{"formula": "H-terminated Si(100)-(2×1) (one H per dimer atom)", "case": "reacted F2 (split into 2 × F (on Si)), surface coverage 0.85 nm⁻²", "xc": "r²SCAN on r²SCAN+rVV10 geometries", "remark": "other products may be lower", "adsorbate-induced vacuum level shift relative to the adsorbate-free surface [eV]": 0.22}